First-principles data

## rutile titanium(IV) oxide, Tc_{Ti}, charge +2, spin 1/2, about C2 symmetry, nucleus: Ti with 6 O at 1.87 to 2.04 Å, 3.04 Å from the atom with the most spin, mean of 2 alike
PBEsol on HSE06 geometries results
remark: hardly checked against measurements for such a metal
A_iso(⁴⁷Ti): -11.9 MHz
⁴⁷Ti anisotropic hyperfine coupling b (A∥ = a + 2b): -1.21 MHz